Relaxed structures from a DFT study of Si at the Σ11 (113)[1-10] symmetric tilt grain boundary in bcc W

They can include metastable forms and reference structures, such as a clean host or a free molecule. Learned potentials proposed many of the starting structures, and made any amorphous part.

A periodic cell (SiW167), relaxed in r2SCAN with the first 21 atoms held:
168
Lattice="6.7224 7.4319 0 -6.7224 7.4319 0 0 0 27.399" pbc="T T T"
W -1.12 1.728 0.201
W -3.361 9.16 0.201
W 1.12 9.16 0.201
W -3.361 6.436 1.223
W 1.12 6.436 1.223
W 5.602 6.436 1.223
W -3.361 3.715 1.437
W 1.12 3.715 1.437
W -1.12 11.147 1.437
W 1.12 3.668 25.863
W -1.12 11.1 25.863
W 3.361 11.1 25.863
W -3.361 6.423 26.009
W 1.12 6.423 26.009
W 5.602 6.423 26.009
W -5.602 7.181 27.308
W -1.12 7.181 27.308
W 3.361 7.181 27.308
W -1.12 4.409 27.354
W 3.361 4.409 27.354
W 1.12 11.841 27.354
W -5.602 8.532 2.068
W -1.12 8.533 2.067
W 3.362 8.532 2.068
W -1.121 5.733 2.521
W 3.36 5.733 2.521
W 1.119 13.165 2.521
W -1.121 3.061 2.872
W -3.361 10.494 2.871
W 1.12 10.493 2.872
W -3.361 7.816 3.453
W 1.12 7.816 3.453
W 5.602 7.816 3.454
W -3.363 5.06 3.924
W 1.12 5.06 3.925
W -1.121 12.492 3.927
W 1.12 2.401 4.371
W -1.121 9.834 4.371
W 3.361 9.834 4.372
W -5.603 7.115 4.875
W -1.121 7.115 4.872
W 3.362 7.115 4.875
W -1.121 4.409 5.333
W 3.362 4.409 5.336
W 1.119 11.841 5.336
W -1.121 1.73 5.809
W -3.362 9.163 5.808
W 1.12 9.163 5.808
W 5.602 6.449 6.284
W -3.364 6.45 6.281
W 1.122 6.45 6.281
W -3.363 3.746 6.772
W 1.121 3.746 6.772
W -1.121 11.178 6.776
W -1.121 8.481 7.248
W -5.606 8.481 7.252
W 3.364 8.481 7.252
W -1.121 5.764 7.722
W 3.364 5.763 7.731
W 1.116 13.194 7.731
W -1.12 3.09 8.21
W -3.358 10.516 8.209
W 1.118 10.516 8.209
W -3.364 7.819 8.653
W 1.122 7.819 8.653
W 5.601 7.814 8.662
W -3.368 5.092 9.153
W 1.126 5.092 9.153
W -1.122 12.526 9.172
W 1.124 2.441 9.631
W -1.12 9.862 9.631
W 3.359 9.873 9.63
W -5.603 7.107 10.072
W -1.121 7.098 10.057
W 3.361 7.107 10.073
W -1.12 4.434 10.686
W 3.38 4.424 10.709
W 1.101 11.856 10.708
W -1.12 1.765 11.023
W -3.361 9.187 11.023
W 1.121 9.188 11.024
W -3.404 6.383 11.413
W 1.16 6.383 11.414
W 5.602 6.384 11.462
W -3.371 3.777 12.134
W 1.129 3.775 12.135
W -1.121 11.183 12.162
W -1.12 8.426 12.301
W -5.599 8.462 12.308
W 3.358 8.463 12.308
W -1.119 3.075 13.646
W -3.368 7.674 13.613
W 1.129 7.676 13.613
W 5.602 7.738 13.608
W -3.355 10.44 13.641
W 1.117 10.442 13.641
W 3.35 5.692 13.819
W 1.13 13.125 13.823
Si -1.124 5.712 14.4
W -5.587 8.442 14.918
W -1.12 8.416 14.929
W 3.348 8.443 14.919
W -3.359 3.756 15.118
W 1.12 3.756 15.118
W -1.119 11.155 15.121
W -3.38 6.359 15.82
W 1.14 6.359 15.819
W 5.603 6.357 15.761
W -1.12 1.72 16.22
W -3.362 9.157 16.225
W 1.123 9.157 16.225
W 3.37 4.39 16.564
W 1.112 11.821 16.566
W -1.12 4.372 16.656
W -5.608 7.069 17.159
W -1.121 7.058 17.185
W 3.366 7.069 17.158
W 1.124 2.39 17.628
W -1.119 9.817 17.624
W 3.36 9.822 17.629
W -3.372 5.046 18.102
W 1.13 5.046 18.102
W -1.121 12.48 18.068
W -3.367 7.773 18.596
W 1.126 7.773 18.596
W 5.602 7.766 18.584
W -3.359 10.472 19.043
W 1.118 10.473 19.043
W -1.121 3.036 19.052
W -1.121 5.718 19.541
W 3.366 5.718 19.518
W 1.115 13.151 19.519
W -5.604 8.432 19.992
W -1.12 8.431 19.994
W 3.363 8.431 19.992
W 1.122 3.699 20.487
W -1.12 11.133 20.476
W 3.36 11.131 20.487
W -3.364 6.401 20.966
W 1.123 6.4 20.965
W 5.602 6.398 20.96
W -1.12 1.683 21.447
W -3.36 9.118 21.442
W 1.121 9.118 21.442
W -1.12 4.361 21.924
W 3.363 4.361 21.92
W 1.119 11.792 21.92
W -5.602 7.061 22.369
W -1.12 7.063 22.373
W 3.362 7.061 22.369
W 1.122 2.352 22.875
W -1.12 9.784 22.875
W 3.362 9.784 22.875
W -3.363 5.002 23.341
W 1.12 5.003 23.341
W -1.122 12.434 23.337
W -3.361 7.769 23.778
W 1.121 7.769 23.778
W 5.603 7.768 23.777
W -1.121 3.011 24.427
W -3.361 10.443 24.424
W 1.12 10.443 24.424
W -1.12 5.684 24.737
W 3.362 5.683 24.736
W 1.12 13.114 24.737
W -5.603 8.499 25.148
W -1.121 8.5 25.149
W 3.361 8.499 25.148

A slab (SiW167), relaxed in r2SCAN with the first 21 atoms held:
168
Lattice="6.7224 7.4319 0 -6.7224 7.4319 0 0 0 39.17" pbc="T T F"
W 1.121 3.664 18.841
W -1.119 11.096 18.841
W 3.362 11.096 18.841
W -3.36 6.414 18.988
W 1.121 6.414 18.988
W 5.603 6.414 18.988
W -1.119 4.424 20.33
W 3.362 4.424 20.33
W -5.601 7.197 20.283
W -1.119 7.197 20.283
W 3.362 7.197 20.283
W 1.121 11.856 20.33
W -1.119 1.74 20.555
W -3.36 9.172 20.555
W 1.121 9.172 20.555
W -3.36 6.46 21.599
W 1.121 6.46 21.599
W 5.603 6.46 21.599
W -3.36 3.738 21.802
W 1.121 3.738 21.802
W -1.119 11.17 21.802
W 1.148 7.732 6.492
W 5.573 7.73 6.493
Si -3.362 7.873 6.638
W -1.138 2.938 6.936
W -3.363 10.442 6.929
W 1.135 10.371 6.936
W 3.361 5.659 7.33
W -1.159 5.648 7.351
W 1.155 13.08 7.35
W -5.639 8.4 7.71
W -1.085 8.4 7.708
W 3.36 8.408 7.714
W 1.117 3.694 8.156
W -1.119 11.126 8.155
W 3.361 11.096 8.171
W 1.114 6.398 8.633
W 5.608 6.398 8.634
W -3.362 6.369 8.683
W -3.362 9.123 9.126
W -1.118 1.699 9.171
W 1.117 9.132 9.171
W -1.115 4.404 9.626
W 3.36 4.409 9.636
W 1.113 11.836 9.626
W -5.603 7.1 10.117
W -1.122 7.1 10.116
W 3.36 7.09 10.118
W 1.12 2.357 10.572
W -1.123 9.79 10.572
W 3.36 9.79 10.587
W -3.362 5.046 11.06
W 1.121 5.043 11.066
W -1.123 12.475 11.065
W -3.363 7.747 11.545
W 1.116 7.742 11.546
W 5.603 7.741 11.547
W -1.123 3.018 12.026
W -3.362 10.448 12.011
W 1.121 10.45 12.026
W -1.123 5.716 12.498
W 3.36 5.719 12.503
W 1.121 13.148 12.498
W -5.603 8.427 12.969
W -1.121 8.427 12.969
W 3.361 8.421 12.972
W 1.121 3.692 13.444
W -1.123 11.124 13.444
W 3.36 11.121 13.455
W -3.362 6.392 13.918
W 1.119 6.393 13.923
W 5.601 6.393 13.923
W -1.12 1.676 14.409
W -3.362 9.111 14.407
W 1.118 9.108 14.409
W -1.12 4.357 14.892
W 3.36 4.356 14.889
W 1.119 11.789 14.892
W -5.603 7.058 15.339
W -1.122 7.058 15.34
W 3.36 7.058 15.342
W 1.122 2.347 15.848
W -1.122 9.779 15.847
W 3.361 9.779 15.847
W -3.362 4.996 16.312
W 1.12 4.994 16.309
W -1.122 12.426 16.309
W -3.362 7.755 16.744
W 1.119 7.757 16.748
W 5.602 7.757 16.747
W -1.121 3.003 17.399
W -3.361 10.434 17.4
W 1.121 10.434 17.399
W -1.12 5.678 17.713
W 3.362 5.677 17.713
W 1.12 13.11 17.714
W -5.602 8.495 18.117
W -1.121 8.495 18.118
W 3.361 8.496 18.12
W -5.601 8.553 22.444
W -1.12 8.553 22.444
W 3.362 8.553 22.444
W -1.12 5.755 22.9
W 3.361 5.756 22.9
W 1.121 13.187 22.9
W -1.12 3.085 23.246
W -3.361 10.517 23.246
W 1.121 10.517 23.246
W -3.361 7.844 23.831
W 1.121 7.844 23.83
W 5.602 7.844 23.831
W -3.361 5.09 24.305
W 1.12 5.09 24.305
W -1.121 12.521 24.305
W 1.121 2.432 24.748
W -1.119 9.864 24.748
W 3.362 9.864 24.748
W -5.602 7.146 25.258
W -1.12 7.146 25.258
W 3.361 7.146 25.258
W -1.12 4.438 25.719
W 3.361 4.438 25.719
W 1.12 11.869 25.719
W -1.12 1.759 26.189
W -3.361 9.191 26.189
W 1.121 9.191 26.189
W -3.361 6.479 26.658
W 1.121 6.479 26.658
W 5.602 6.479 26.658
W -3.361 3.776 27.145
W 1.12 3.776 27.145
W -1.12 11.208 27.145
W -5.602 8.503 27.626
W -1.12 8.503 27.626
W 3.361 8.502 27.626
W -1.12 5.802 28.105
W 3.361 5.802 28.105
W 1.12 13.234 28.105
W -1.12 3.12 28.589
W -3.361 10.552 28.589
W 1.12 10.552 28.589
W -3.361 7.859 29.047
W 1.12 7.859 29.047
W 5.602 7.859 29.047
W -3.362 5.167 29.536
W 1.12 5.167 29.536
W -1.121 12.599 29.536
W 1.121 2.467 30.005
W -1.12 9.899 30.005
W 3.362 9.899 30.005
W -5.603 7.162 30.524
W -1.121 7.162 30.524
W 3.361 7.162 30.524
W -1.12 4.445 31.016
W 3.361 4.445 31.016
W 1.121 11.877 31.016
W -1.12 1.723 31.465
W -3.361 9.155 31.465
W 1.121 9.155 31.465
W -3.361 6.418 31.831
W 1.12 6.418 31.831
W 5.602 6.418 31.831
W 1.12 3.704 32.238
W -1.121 11.135 32.238
W 3.361 11.135 32.238
W -5.602 8.481 32.672
W -1.12 8.481 32.672
W 3.361 8.481 32.672
